DFT results

BeZn3S4 (space group P-43m)
functional: PET-MAD-S 1.6 (machine-learned potential)
isotropic Poisson ratio (VRH): 0.273
longitudinal sound speed in the polycrystalline material: 5.971 km s⁻¹
transverse elastic wave velocity in the polycrystal: 3.338 km s⁻¹
Debye temperature derived from elastic moduli: 420.8 K

Na₂Al₂SSe₃ (space group C2), neutral O at an interstitial site, 48-atom host supercell, chemical potentials taken from the elemental phases
functional: vdW-DF-cx
remark: doubtful: it includes the strain energy of another functional's geometry
formation energy: -1.67 eV

BaAg₅Ga₂ (space group Immm)
functional: r2SCAN
V/N: 21.4 Å^3/atom

Bi2O2BrI (space group P4mm), sheet, 1 layer
functional: mTASK
remark: doubtful
valence band maximum below the vacuum level: 6.78 eV

Ca₄S₃ (space group R-3m), (10-11) surface, t_film = 10.2 Å
functional: r2SCAN
E_vac − E_F: 3.75 eV

Zr₃Co₂PtAl₃ (space group P-62m), (10-10) surface, t_film = 6.0 Å
functional: HSE03
calculated band gap E_g: 0.00 eV

SnGeSe₂ (space group P2₁/m), nanosheet, layer number N = 1
functional: r2SCAN+rVV10
cleaving energy: 0.49 J/m^2

Y6In2C (space group Fm-3m), (111) surface, 5.6 Å film
functional: r2SCAN
⟨d_NN⟩: 2.625 Å
film thickness (nucleus to nucleus): 2.905 Å
shortest interatomic distance: 2.422 Å

Sn₂Se₃Te (space group Pm), nanosheet, number of layers: 2
functional: rVV10
remark: doubtful
E_vac − E_F: 5.66 eV

VW₃Cr₄ (space group P4/mmm), (1 1 0) surface, t_film = 10.5 Å
functional: r2SCAN
E_vac − E_F: 4.83 eV

GaSn2Sb (space group I-42d), Pb substituting for Ga, 1 in 8
functional: PBEsol
substitution energy: 0.69 eV

Hg₂MgCd₅Te₈ (space group Pm)
functional: HSE06
remark: doubtful: it includes the strain energy of another functional's geometry
E_form: -0.56 eV per atom